DFT (PBE) run on AuOsYLu (No. 216) finished: min. optical phonon freq. at Γ (imag. as negative) = 87.67 cm-1
DFT (PBE) run on B2AsSb (No. 115), +2% biaxial strain in the (001) plane, other dimensions held finished: min. optical phonon freq. at Γ (imag. as negative) = 155.8 cm-1
DFT (r2SCAN) run on Ti2SiGe (No. 12) finished: min. optical phonon freq. at Γ (imag. as negative) = 79.55 cm-1
SevenNet-0+D3(BJ) (machine-learned potential) run on GaAlAs2 (P3m1), +2% biaxial strain in the (0001) plane finished: min. optical phonon freq. at Γ (imag. as negative) = 72.61 cm-1